Computed values

formula & system & method & remark & (+1/-1) charge transition level above the a-ZrO2 VBM [eV] \\
\hline
Al_Zr point defect close to the interface of amorphous ZrO2 on amorphous Al2O3 & z = 4.7 Å into a-ZrO2 (z = 0 at interface 1), bonding neighbors: 6 O & HISS & one site in one model; involves a charge at which the stack's own anions bond to each other; not converged with the cell's size; the same calculation in HSE06 missed its lab check & 1.60 \\